Computed values

zinc-blende InP, Ca-for-In substitution (Ca<sub>In</sub>) by DFT-HSE06 -> distance from the Ca atom to its nearest neighbour, P (charge 0) 2.71 Å, displacement of the Ca atom from the lattice site (charge 0) 0.44 Å, distance from the Ca atom to its nearest neighbour, P (charge -1) 2.67 Å, displacement of the Ca atom from the lattice site (charge -1) 0.13 Å